First-principles data

HfO2 (Pca21), N on O's site next to a vacancy of O, charge 0, spin 1/2, on the O site with 3 Hf at a mean 2.10 Å and the O site with 4 Hf at a mean 2.18 Å, about C1 symmetry, nucleus: O with 3 Hf at 2.04 to 2.13 Å, 3.23 Å from the atom with the most spin
functional: r2SCAN on HSE06 geometries
remark: the electron may be partly the host's own; in a test radical the isotropic part was over 25% off the all-electron value
isotropic ¹⁷O hyperfine coupling a: -16.4 MHz
axial ¹⁷O hyperfine coupling b (A∥ = a + 2b): -4.25 MHz

α-cristobalite SiO2(101) surface with 4.9 single silanol groups per nm², N atom (in C8H19MoN2O; bonded to C and Mo; accepting an H bond from O) of the adsorbed product of the step O-Mo(NtBu)2(NMe2)* + H2O → O-Mo(NtBu)2(OH)* + HNMe2 (earlier: Mo(NtBu)2(NMe2)2 binds at O-H and loses NMe2 as HNMe2), surface coverage 0.61 nm⁻²
functional: HSE06 ΔSCF on r2SCAN+rVV10 geometries
remark: not checked against measurements; the product may have lower forms
core-level N 1s binding-energy shift (relative to N bonded to C and Mo in gaseous Mo(NtBu)2(NMe2)2): 0.88 eV

zinc-blende ZnTe, substitutional P impurity at the Te site, at the chemical-potential limit giving the lowest formation energy, Δμ(P) = -0.38 eV, Δμ(Te) = -0.89 eV (elemental references)
functional: r2SCAN+rVV10 with HSE06 band edges + a hydrogenic model with r2SCAN's band mass
remark: not checked against measurements
formation energy with Fermi level at valence band top (charge 0): 1.02 eV

gaseous RuF2(CO)4, name: tetracarbonyldifluororuthenium
functional: r2SCAN-D4//ωB97X-D3(BJ)
remark: not checked against measurements
vertical ionization energy: 9.65 eV
adiabatic ionization energy: 9.36 eV
vertical electron affinity: 1.08 eV
adiabatic electron affinity (the anion is in loosely held pieces): 1.75 eV
anion vertical detachment energy (the anion is in loosely held pieces): 3.21 eV

cyclo[CCHCHCHCHCH]_ads → cyclo[CCCHCHCHCH]_ads + H_ads at the ruthenium (0001) surface
functional: optB88-vdW//rev-vdW-DF2
remark: the same calculation in rev-vdW-DF2 missed its lab check
activation barrier from the adsorbed reactant: 0.96 eV

formation of the C(OH)2⁺/O⁻ ion pair in electron collisions with free CO(OH)2 molecules, parent molecule: carbonic acid
functional: r2SCAN-D4//ωB97X-D3(BJ)
remark: not checked against measurements
thermochemical threshold energy at 0 K: 14.09 eV

monoclinic (P21/c) ZrO2 with uncompensated vacancies on 4.69% of the O sites, stress-free, Zr32O61 cell
functional: r2SCAN+rVV10
monoclinic angle: 98.9 degrees
volume per cation site: 34.83 Å³

Sn–Hg pair (neutral atoms, isolated), CM-frame energies, classical scattering off the repulsive wall of the lowest electronic state found
functional: scalar-relativistic ωB97M-V
remark: not checked against measurements
momentum-transfer cross section (at 100 eV): 5.87 Å²
momentum-transfer cross section (at 300 eV): 3.88 Å²
momentum-transfer cross section (at 1000 eV): 2.23 Å²
momentum-transfer cross section (at 3000 eV): 1.25 Å²

amorphous oxide with a metal composition of In:Ga:Zn = 10:1:1, In atom (bonded to 5 O at 2.08 to 2.43 Å), defect-free quenched configuration #3
functional: r2SCAN meta-GGA
remark: such values missed their lab check, which had only other elements; a learned potential made the glass
quadrupole coupling C_Q of ¹¹⁵In: -232 MHz
field-gradient asymmetry η: 0.50

Al8Mo3 (C2/m), molybdenum antisite on the aluminum site paired with aluminum interstitial, most stable of the geometries considered, cell choice having 101° between the a and c axes
functional: r2SCAN + dilute-defect thermodynamics
remark: not checked against measurements; uses lower magnetic states in which it wasn't relaxed
effective (Arrhenius) formation energy at 300 °C (stoichiometric crystal): 5.67 eV
effective (Arrhenius) formation energy at 300 °C (0.2 at.% excess Al): 7.22 eV
effective (Arrhenius) formation energy at 300 °C (0.2 at.% excess Mo): 4.29 eV

alpha-Al2O3 (R-3c), C on Al's site, in its lowest form at each charge
functional: HSE06 hybrid DFT
remark: the supercell may bias an open shell's anisotropy; not checked against measurements
change in formation energy at a hydrostatic volume change of -1.5% (charge 0): -8 meV
change in formation energy at a hydrostatic volume change of +1.5% (charge 0): -1 meV
change in formation energy at -2% biaxial strain in the (001) plane (charge 0): -340 meV
change in formation energy at -1% strain under uniaxial stress along [100] (charge 0): -57 meV
change in formation energy at +1% strain under uniaxial stress along [100] (charge 0): 49 meV

Y-doped wurtzite AlN with Y on 16.7% of cation sites, (0001) epitaxial film, +2% biaxial strain, alloy modeled by one Al40Y8N48 SQS
functional: HSE06 on r2SCAN+rVV10 geometries
remark: this method missed its lab check
calculated band gap (counting any defect levels): 4.45 eV

Si dangling bond with two Si and one O back bonds near the interface of Si(001) with a HfO2/SiO2 stack, 0.5 Å into the Si from interface 4, the lower (001) face of Si against SiO2, total charge 0, reaction: Si-H → bare Si + H on a nearby anion
functional: HSE06 hybrid DFT
remark: one path at one site in one model; this method missed its lab check
forward barrier: 2.64 eV

Hf0.5Zr0.5O2 with the monoclinic P21/c structure, Zn acceptors on 6.25% of the cation sublattice, O-site vacancies (3.12%) providing charge compensation, zero stress, one Hf15Zr15Zn2O62 special quasirandom structure (SQS)
functional: HSE06 hybrid DFT
mean static permittivity (at fixed strain): 17.7
lowest principal static permittivity (at fixed strain): 15.3
middle principal static permittivity (at fixed strain): 18.4
highest principal static permittivity (at fixed strain): 19.4

w-indium mononitride, substitutional Sb impurity at the In site, 1E20 defects/cc, defect charge +2, free-carrier scattering off
functional: HSE06 (partly with r2SCAN force constants) + T-matrix and Boltzmann transport
remark: the same calculation in r2SCAN missed its lab check on dopants that give free carriers
mean phonon-defect scattering rate from the mass change alone (0.5 THz): 6.6e-05 ns⁻¹
mean phonon-defect scattering rate from the mass change alone (1 THz): 0.0011 ns⁻¹
mean phonon-defect scattering rate from the mass change alone (1.5 THz): 0.0064 ns⁻¹
mean phonon-defect scattering rate from the mass change alone (2 THz): 0.025 ns⁻¹
mean phonon-defect scattering rate from the mass change alone (3 THz): 0.34 ns⁻¹
mean phonon-defect scattering rate from the mass change alone (4 THz): 0.40 ns⁻¹

elemental silicon-I, N interstitial adjacent to a substitutional As impurity, net charge 0 e
functional: r2SCAN meta-GGA
remark: such values missed their lab check; one k-point can split like atoms by about 0.3 eV; the frozen core may make Si's shifts 10 to 20% too large
initial-state Si 2p binding-energy shift from the perfect crystal (one atom 4.2 Å from the defect's centre): 0.20 eV
initial-state Si 2p binding-energy shift from the perfect crystal (one atom 4.4 Å from the defect's centre): -0.07 eV
initial-state Si 2p binding-energy shift from the perfect crystal (mean over 2 atoms 4.8 Å from the defect's centre): -0.26 eV
initial-state Si 2p binding-energy shift from the perfect crystal (one atom 5.5 Å from the defect's centre): 0.02 eV

4H-carborundum (P6_3mc), substitutional O impurity at the C site, 4H polytype, charge +2, C3v symmetry, atom: the defect's O, with 4 Si as neighbours
functional: RPBE at r2SCAN's lattice
single-atom (Einstein) wavenumber (stiffest axis, with all other atoms held): 383 cm-1

bare Cu(111), reaction Hf(NMe2)4 → C8H23HfN4* + H* (by C-H scission; Hf(NMe2)4 = tetrakis(dimethylamido)hafnium) at a full inhibitor layer of 1,3-dimethylimidazol-2-ylidene (bound by IMe → C5H7N2* + ½ H2; 3.4 per nm²), less one molecule per cell,, 1.48 nm² cell
functional: optB88-vdW//r2SCAN+rVV10
remark: not checked against measurements; a product has no bond to the surface, and might desorb; the inhibitors move aside, over an unknown barrier
reaction energy (from the separated reactants to the adsorbed products): 0.29 eV

Ru substituting for Si at the Σ11 (113)[1-10] symmetric tilt grain boundary in fluorite CoSi2, 2.13 solute atoms per nm²
functional: LAK + Landauer transport
remark: the same calculation in r2SCAN missed its lab check on pure metals' clean boundaries; may not be converged
specific resistance added to the clean boundary's: -0.030 fΩ m²
specific resistance: 2.03 fΩ m²
mean electron reflection probability: 61.8 %
Landauer conductance per area: 0.3037 ×10¹⁵ S/m²

scission of chemisorbed SiN into N and Si adatoms on Si-terminated NbSi2(10-12)
functional: r2SCAN+rVV10//rev-vdW-DF2
remark: not checked against measurements; the surface itself rearranges
reaction energy (each species adsorbed separately): 0.43 eV

bare RuAl(110) surface, Nb atom (in Cl3Nb; bonded to 3 Cl, and to 2 Ru and 2 Al of the surface) of reacted NbCl5 (split into Cl3Nb (on Al and Ru) and 2 × Cl (on Al and Ru)), surface coverage 1.00 nm⁻²
functional: PBEsol ΔSCF on r2SCAN+rVV10 geometries
remark: not checked against measurements; other products may be lower; less sure for a transition metal in a compound
core-level Nb 3d5/2 binding-energy shift (relative to Nb bonded to 5 Cl in gaseous NbCl5, after adding the adsorbate-free surface's work function): -5.03 eV

a-InZnO (In:Zn = 1:1), In atom (neighbours O at 2.12, 2.13, 2.15, 2.20 and 2.23 Å; nearest metal Zn at 3.11 Å; 3.04 Å from the defect) at interstitial H (charge +1; as a hydroxyl; nearest metals In at 2.6 Å, Zn at 2.6 Å, In at 2.7 Å, In at 2.9 Å and In at 3.0 Å)
functional: HSE06 on r2SCAN geometries
remark: such values missed their lab check, which had only other elements; a learned potential made the glass; includes a lasting rearrangement of the glass
quadrupole coupling C_Q of ¹¹⁵In: 341 MHz
field-gradient asymmetry η: 0.19

single Fe atom on Se-deficient freestanding monolayer 1T-PtSe2, one Se atom removed from the top surface, relaxed adsorption geometry, approach from above, periodic sheet of 47 atoms
functional: r2SCAN+rVV10
highest filled level relative to the vacuum (on the atom's side): -5.04 eV
lowest empty level relative to the vacuum (on the atom's side): -4.53 eV

clean W(110) surface, O atom (in ClMoO2; bonded to Mo, and to 2 W of the surface) of the adsorbed product of the step MoO2Cl2 → MoO2Cl* + Cl*, surface coverage 0.88 nm⁻²
functional: RPBE ΔSCF on r2SCAN+rVV10 geometries
remark: its lab check passed, but had no case like this; the product may have lower forms
core-level O 1s binding energy (from the Fermi level, calibrated to one measured line): 530.66 eV